First-principles data

Within PBEsol, the Ru impurity on the (110) surface of cubic Mo [Im-3m] (unreconstructed, with the step along [1-11], on the vicinal (5 4 -1) surface with terraces 11.5 Å wide, one Ru per 8.1 Å of step, with Ru attached to the step as an adatom) is found to have a magnetic moment of Ru of 0.0 μB.
Within r2SCAN, vacancy-assisted ruthenium migration in hexagonal V2AlC [P63/mmc] (on Al's site, paired with a vacancy of Al) is found to have a magnetic moment of Ru (at the transition state) of 0.0 μB, a relaxation volume (at the transition state) of -1.3 Å³, a shortest Ru-V distance (at the transition state) of 2.38 Å and a shortest Ru-Al distance (at the transition state) of 2.48 Å.
Within r2SCAN, Ru migration by the vacancy mechanism in Ta2AlC [P63/mmc] (on Al's site, paired with a vacancy of Al) is found to have a magnetic moment of Ru (at the transition state) of 0.0 μB, a relaxation volume (at the transition state) of 0.1 Å³, a shortest Ru-Al distance (at the transition state) of 2.52 Å and a shortest Ru-Ta distance (at the transition state) of 2.53 Å.
Ru substituting for Al at the unstable stacking fault for [001] slip on the (110) plane of cubic RuAl [Pm-3m] was studied in r2SCAN (remark: this method probably overstates the magnetism), where its magnetic moment of Ru (on the site nearest the fault plane) equals 1.27 μB and its magnetic moment of Ru (far from the fault) equals 1.42 μB.
Ruthenium on an aluminum site at an antiphase domain boundary lying on (110) in cubic IrAl [Pm-3m] (with a shift of 1/2[1-11], after sliding sideways from the ideal structure) was studied in r2SCAN, where its magnetic moment of Ru (on the site nearest the fault plane) equals 1.13 μB.
Vacancy-assisted ruthenium migration in hexagonal Hf [P63/mmc] (on Hf's site, paired with a vacancy of Hf) was studied in r2SCAN, where its magnetic moment of Ru (at the transition state) equals 0.0 μB, its relaxation volume (at the transition state) equals -14.9 Å³ and its shortest Ru-Hf distance (at the transition state) equals 2.47 Å.
The solute Ru on the (111) surface of Cu [Fm-3m] (unreconstructed, with the A step (close-packed, with a square microfacet), on the vicinal (557) surface with terraces 12.4 Å wide, one Ru per 7.6 Å of step, with Ru in place of a top-layer Cu atom at the step's foot) was studied in r2SCAN+rVV10 on rescaled PBEsol geometries, where its magnetic moment of Ru equals 0.8 μB.
Within r2SCAN, migration of the ruthenium interstitial in hexagonal Ti5Si3 [P63/mcm] is found to have a magnetic moment of Ru (at the transition state) of 0.0 μB, a relaxation volume (at the transition state) of 15.4 Å³, a shortest Ru-Ti distance (at the transition state) of 2.35 Å and a shortest Ru-Si distance (at the transition state) of 2.97 Å.